Substitutional Cd (Cd_Si) in diamond cubic Si (charge +1, spin 3/2, about Td symmetry, nucleus: Cd with 4 Si at 2.58 Å, part of the defect and with the most spin) was studied in PBEsol on HSE06 geometries, where its net spin on the atom (in its Voronoi cell) equals 0.270 electrons.